First-principles data

We ran rev-vdW-DF2 on SiH2I2 on the PF3-modified CoSi2(111) slab (silicon termination, initial PF3 surface density 1.8 per nm²) (periodic surface cell of 1.12 square nanometres) and found that its r(I–Si) within the adsorbate is 2.46 Å and its r(Si–H) within the adsorbate is 1.49 Å.